{"compound": "pristine Ru(0001)", "system": "band of the antisymmetric C-H stretch of CH3 bonded to O (2 modes per cell) at the reacting site before the step OMe* + H* → MeOH (earlier: MeOH dissociates at a bond to H), slab model with a cell area of 1.0 nm²", "method": "r²SCAN+rVV10", "remark": "not checked against measurements", "per-cell infrared absorption intensity for light polarized normal to the surface [km/mol]": 0.0}
{"compound": "breaking of the Ge–O bond of cluster Ge(GeH3)(OH)2–OGeH3 (model of the native oxide on germanium) by OH⁻ ions in water", "system": "microsolvated by 3 extra waters, 1 mol/L etchant, associative route", "method": "B3LYP-D4/C-PCM", "remark": "this method missed its lab check", "free energy difference at 25 °C between the two points that fix the ωB97M-V barrier (upper minus lower) [kJ mol⁻¹]": 38.1}
{"compound": "monoclinic HfO2", "space_group": "P21/c", "system": "N on O's site next to Y on Hf's site, charge -1, spin 1/2, on the O site with 4 Hf at a mean 2.20 Å, about C1 symmetry, nucleus: O with 3 Hf at 2.04 to 2.15 Å, 2.79 Å from the atom with the most spin", "method": "HSE", "remark": "this charge is never the stable one", "smallest-magnitude principal value of the ¹⁷O hyperfine tensor [MHz]": -2.81, "¹⁷O HFC principal value Aii (second largest in magnitude) [MHz]": -2.95, "oxygen-17 hyperfine interaction tensor eigenvalue farthest from zero [MHz]": -20.3, "core contribution to the ¹⁷O Fermi contact term [MHz]": 4.63}
{"compound": "Si(110) with a single hydrogen atom chemisorbed on each first-layer silicon atom", "system": "etch step (*Si)(*SiH)2Si• + CF4(g) → (*Si)(*SiH)2SiF + CF3(g) (the dangling bond taking F from CF4), lateral cell size: 1.25 nm²", "method": "rev-vdW-DF2//r²SCAN+rVV10", "remark": "r2SCAN+rVV10 missed its lab check on barriers; semilocal DFT tends to lower or remove radicals' barriers", "barrier height ΔE‡ above the adsorbed pre-reaction complex [eV]": 1.04, "TS energy relative to isolated reactants [eV]": 0.91, "transition-state energy relative to the adsorbed products [eV]": 1.32, "largest forward energy span between any two states of the reaction profile, including desorption [eV]": 1.04}
{"compound": "diamond-cubic germanium", "space_group": "Fd-3m, No. 227", "system": "complex of Al at a substitutional site and a single vacancy, lowest-energy configuration for each charge state", "method": "DD-r²SCAN", "minimum principal component of the elastic dipole tensor, charge state -3, Fermi level at the valence band maximum (positive for expansion) [eV]": -26.4, "intermediate principal component of the defect elastic dipole in charge state -3, Fermi energy at the valence-band maximum, positive for a defect that expands the host [eV]": -3.9, "largest eigenvalue of the defect force-dipole tensor at charge -3, with the Fermi level at the valence band edge (positive when the defect expands the lattice) [eV]": -3.9}
{"compound": "tetragonal (P42/nmc) ZrO2 with Y on 12.5% of the cation sites and compensating vacancies on 3.12% of the O sites", "system": "clamped to the polar phase's (001) plane at -2% biaxial strain, in its own lowest orientation, one quasi-random Zr28Y4O62 cell", "method": "r²SCAN", "remark": "the same calculation in r2SCAN+rVV10 missed its lab check", "average low-frequency dielectric constant at constant strain": 35.5, "static relative permittivity perpendicular to the film (constant strain, fourfold axis normal to the film)": 24.6, "lowest principal clamped static permittivity ε^S": 24.5, "intermediate principal clamped static permittivity ε^S": 37.0, "maximum principal value of the clamped static dielectric tensor (constant strain)": 45.0}
{"compound": "V_O+Cl near the interface of the HfO2/SiO2/Si(001) stack", "system": "interface 1 (upper Si(001) against SiO2) + 0.1 Å into a-SiO2", "method": "HISS", "remark": "one site in one model; one charge is only metastable; the passivant doesn't stay bonded at the defect; its rebonding leaves an atom further out short of a bond; its depth differs with its charge; the same calculation in HSE06 missed its lab check", "thermodynamic transition level ε(0/-1) relative to the Si valence band maximum [eV]": -1.40}
{"compound": "wurtzite AlN", "space_group": "P63mc", "system": "Mg on Al's site next to a vacancy of Al, charge -1, spin 3/2, about Cs symmetry, nucleus: Al with 4 N at 1.86 to 1.89 Å, 5.01 Å from the atom with the most spin, mean of 2 alike", "method": "r²SCAN on HSE06 geometries", "remark": "the isotropic part lacks core polarization", "²⁷Al Fermi contact coupling A_iso [MHz]": -9.21, "²⁷Al anisotropic hyperfine constant b (A∥ = a + 2b) [MHz]": 0.29}
{"compound": "amorphous Ga-Zn oxide (Ga:Zn = 2:1)", "system": "H atom (neighbours Ga at 1.57 Å (which has 3 O), Ga at 1.91 Å (4 O), Zn at 2.24 Å (3 O); nearest O at 2.47 and 2.57 Å; H at 2.18 Å) at an O vacancy holding two H (charge 0; as two H on metals; the missing O was bonded to 2 Ga and 1 Zn; nearest metals Ga at 1.7 Å, Zn at 1.8 Å, Ga at 2.1 Å, Ga at 3.0 Å and Ga at 3.3 Å)", "method": "r²SCAN", "remark": "such values missed their lab check, which had only other elements; a learned potential made the glass", "nuclear quadrupole coupling constant C_Q of ²H [MHz]": 0.088, "EFG tensor asymmetry": 0.04}
{"compound": "bare RuAl(110)", "system": "ordered monolayer of the carboxylic acid C7H5F9O2 (R-COOH → RCOO* + ½ H2, R = 1H,1H,2H,2H-perfluorohexyl), 3.19 molecules per nm², 2 per cell", "method": "optB88-vdW on rev-vdW-DF2 geometries", "remark": "not checked against measurements; r2SCAN+rVV10's magnetism here may be an artefact", "ΔE_rxn per molecule (vs uncoated surface + gas, negative if favourable) [eV]": -2.01}
{"compound": "wurtzite gallium mononitride", "system": "complex of Ca substituting for Ga and Sc substituting for Ga, charge 0, spin 1/2, about C1 symmetry, nucleus: Sc with 4 N at 2.01 to 2.08 Å, part of the defect, 4.9 Å from the atom with the most spin", "method": "HSE", "spin-up minus spin-down electron count in the atom's Voronoi cell [electrons]": 0.000}
{"compound": "metal–ferroelectric–metal stack (P4mm KNbO3 (001) film, IrAl (001) electrodes with Ir termination, short-circuited)", "system": "16-cation-plane film, NbO2-terminated at the bottom and KO-terminated at the top, IrAl (CsCl type) strained to the film in-plane lattice, sharp interfaces, single domain, polarization up, toward the top electrode", "method": "RPBE on r²SCAN+rVV10 geometries", "remark": "the same calculation in HSE06 missed its lab check; the electrode is strained by up to 6.1%; sensitive to the k-mesh; carriers spilled into the film in r2SCAN+rVV10, so barriers and fields reflect a pinned band edge, not the interface", "electron injection barrier at the electrode from which the polarization points away [eV]": 0.06, "electron barrier Φe at the interface with positive bound polarization charge [eV]": -0.32, "hole SBH at the interface on the tail side of the polarization vector [eV]": 1.58, "p-type Schottky barrier with polarisation pointing towards the interface [eV]": 1.96}
{"compound": "galena (lead monosulfide)", "system": "Bi substituting for Pb", "method": "DD-RSH-CAM", "nearest-neighbor Bi-S distance (charge state +1) [Å]": 2.81, "Bi dopant offset from the lattice site at q = +1 [Å]": 0.01}
{"compound": "HfZrO4 (hafnium zirconate)", "space_group": "Pc, No. 7", "system": "Cr substituting for Hf, polar orthorhombic phase, Hf and Zr in alternate (001) planes, charge -1, spin 3/2, about C1 symmetry, nucleus: O with 1 Cr at 1.94 Å and 2 Zr at 2.02 to 2.17 Å, 1.94 Å from the atom with the most spin", "method": "DD-PBE0 on HSE06 geometries", "¹⁷O hyperfine coupling (Axx + Ayy + Azz)/3 [MHz]": 2.03, "anisotropic ¹⁷O hyperfine coupling constant b (A∥ = a + 2b) [MHz]": 1.97, "¹⁷O nuclear quadrupole coupling e²Qq/h [MHz]": -2.67, "spin-up minus spin-down electron count in the atom's Voronoi cell [electrons]": 0.018}
{"compound": "SiO2 on biaxially strained Si0.75Ge0.25(110) (in-plane lattice constant of Si)", "system": "Si dangling bond (backed by three Si, a centre of the Pb family) near the interface, 0.7 Å into the Si0.75Ge0.25 from interface 2, total charge 0, reaction: Si-H + H2O → Si-OH + H2", "method": "HSE06 + transition-state theory with a kT/h prefactor", "remark": "one path at one site in one model; the bonds that change differ from those named; the products have a lower arrangement; not checked against measurements", "log10 of the ZPE-corrected reverse rate constant in s⁻¹ at 125 °C": 0.4, "log10 of the ZPE-corrected reverse rate constant in s⁻¹ at 400 °C": 5.7}
{"compound": "polar o-phase (Pca21) Hf0.5Zr0.5O2 containing uncompensated O vacancies at a site concentration of 3.12%", "system": "(111) film, in-plane biaxial strain 0%, a single quasi-random Hf16Zr16O62 configuration, best (lowest) unconstrained path found for reversing P in 32 f.u.", "method": "GGA-PBEsol", "remark": "not checked against measurements; a path that begins at a vacancy wasn't tried", "barrier height for polarization switching [meV per formula unit]": 52.8}